DFT results

Crystal, Case, Theory, Remark, ΔE_vac relative to the adsorbate-free surface [eV]
NH2-functionalized α-cristobalite SiO2(101) (4.9 groups/nm²), "adsorbed product of the step N-H* + Si2Cl6 → N-Si(SiCl3)Cl2* + HCl (SiCl3 = trichlorosilyl), at a coverage of 0.61/nm²", r2SCAN on r2SCAN+rVV10 geometries, "one of several forms of this termination; the surface is metastable, as it has a lower form; the product may have lower forms", 0.63